Calculated properties

Calculations on gaseous Te(tBu)Cl (name: (tert-butyl)chlorotellurium) with binary-encounter-Bethe (BEB) theory on G0W0 levels//ωB97X-D3(BJ) (remark: this method missed its lab check) yield a maximum total EI cross section of 20.8 Å². With rev-vdW-DF2//r²SCAN+rVV10, we obtain for the reaction Si-H* + SiH(NMe2)3 → Si-NMe2* + SiH2(NMe2)2 (ligand's swap with surface hydrogen) on H-terminated Si(100)-(2×1) with one H per dimer atom (1.18 nm² cell) (remark: not checked against measurements) an activation energy Ea measured from the adsorbed state of 1.11 eV, a transition state energy ETS referenced to the non-interacting reactants of 0.53 eV, a reverse barrier from the adsorbed products of 0.81 eV and an overall barrier Eb (biggest climb from any state to a downstream state, up to and including desorption) of 1.11 eV. With HSE06 on r²SCAN geometries, we obtain for an O atom (bonded to 1 In, 1 Ga and 2 Zn; 3.43 Å from the defect) at an O vacancy holding one H (charge +1; as H on metal; the missing O was bonded to 3 In and 1 Ga; nearest metals Ga at 1.9 Å, In at 2.2 Å, In at 2.3 Å, In at 2.7 Å and Zn at 3.0 Å) in amorphous 3:1:2 indium-gallium-zinc oxide (remark: such values missed their lab check; a learned potential made the glass) a ¹⁷O NMR quadrupolar coupling parameter C_Q of -2.56 MHz. Calculations on a surface Ni atom (bonded to 9 Ni, and to O and C of the adsorbate; 0.1 Å above the adsorbate-free surface's top heavy atom; one of 2 alike) beside reacted Mo(CO)6 (split into C5MoO5 (on Ni) and CO (on Ni)) on bare Ni(111) (coverage 1.20 per nm²) with r²SCAN+rVV10 (remark: other products may be lower) yield a smallest bond length d(Ni–Ni) of 2.43 angstrom, a max. Ni-Ni bond distance of 2.50 angstrom, a Ni–O bond length to the adsorbate of 2.07 angstrom and a Ni–C bond length to the adsorbate of 2.24 angstrom. With r²SCAN+rVV10, we obtain for polar orthorhombic (Pca21) HfO2 with La on 3.12% of the cation sites, Y on 3.12% of the cation sites and compensating vacancies on 1.56% of the O sites (stress-free, one quasi-random Hf30LaYO63 cell) (remark: not checked against measurements) an a lattice parameter of 5.251 angstrom, a unit-cell parameter b of 5.034 angstrom and a lattice parameter c of 5.077 angstrom. Calculations on Mg_In-Mo_In in bixbyite indium sesquioxide [Ia-3, no. 206] (in its lowest form at each charge) with HSE06 (remark: not checked against measurements) yield a lowest of the three principal elastic dipole components, charge +2, Fermi level pinned to the VBM (positive = lattice dilation) of -6.7 eV, a middle eigenvalue of the elastic dipole tensor, charge state +2, EF at the valence band maximum (positive for lattice expansion) of -6.1 eV and a P_max(q = +2, EF = E_VBM), largest eigenvalue of the elastic dipole tensor (positive = expansion) of -5.4 eV. With r²SCAN+rVV10, we obtain for a shorted metal-ferroelectric-metal structure of Pca2_1 ZrO2(001) with W(110) as top and bottom electrodes (8 cation planes thick, bcc W strained to fit the film, abrupt single-domain model, polarization counted from cubic fluorite, with 1/2 O removed and 1/2 N added for each outermost cation at its top interface, polarized away from the top interface) (remark: not checked against measurements) a fraction of the bulk out-of-plane polarization retained at the center of the film of 108 %. Calculations on Si_Al-H_i in theta-aluminium oxide (charge +1, spin 1/2, on the Al site with 4 O at a mean 1.77 Å, about C1 symmetry, nucleus: Si with 4 O at 1.66 to 1.70 Å, part of the defect, 1.92 Å from the atom with the most spin) with DD-PBE0 on HSE06 geometries (remark: this charge is never the stable one; the isotropic part lacks core polarization) yield an isotropic part of the ²⁹Si hyperfine tensor of -19.8 MHz and a silicon-29 dipolar hyperfine coupling constant (A∥ − A_iso)/2 of -10.3 MHz.